- La2Co2Zn2C (C2/m, #12): r2SCAN 5d-projected electron count per La site in the occupied bands 2.4, occupied La 5d band center relative to the Fermi level -2.20 eV, 4f-projected electron count per La site in the occupied bands 0.2, occupied La 4f band center relative to the Fermi level -1.66 eV, 3d-projected electron count per Co site in the occupied bands 7.9, occupied Co 3d band center relative to the Fermi level -1.93 eV